First-principles data

a-SiO$_2$ (4.1 OH/nm²), reaction [C2H2N3]* + Hf(NMe2)4 → NMe2* + [C2H2N3]Hf(NMe2)3 (Hf(NMe2)4 = tetrakis(dimethylamido)hafnium) at a full inhibitor layer of 1,2,4-triazole (bound by triazole + OH* → C2H2N3* + H2O; 3.4 per nm²), less one molecule per cell,, lateral cell area: 1.45 nm²
functional: r2SCAN+rVV10
remark: one patch of a glass that a learned potential made; the slab has a lower form
Bader charge of the reacting Si atom at the transition state: 3.28 e
Bader charge of the reacting Hf atom at the transition state: 2.44 e